Computed values

With DFT (r2SCAN), we obtain for Ca6PbSBr6Cl6 (R-3) (temperature: 200) a lattice thermal conductivity along the most conductive direction at 200 K (BTE, r2SCAN) of 1.35 W/(m K), a lattice contribution to the thermal conductivity along the least conducting axis at 200 K, calculated by solving the BTE with the r²SCAN functional of 1.08 W/(m K), a κ_L,max/κ_L,min at 200 K (r2SCAN, BTE) of 1.25, an isotopically pure average lattice thermal conductivity at 200 K (r2SCAN, BTE) of 1.18 W/(m K), an average frequency-normalised phonon linewidth at 200 K (Boltzmann transport, r2SCAN) of 2.1 % and a relative coherence contribution to the lattice thermal conductivity at 200 K (BTE, r2SCAN) of 13 %.